Computed values

formula & space group & system & method & M_tot per cell [μB] & largest atomic spin magnetic moment [μB] \\
\hline
tetragonal ordered MgSe0.25Te0.75 & P-4m2 & P_Se defect, 1 in 4 & DFT (PBEsol) & 1.003 & 0.267 \\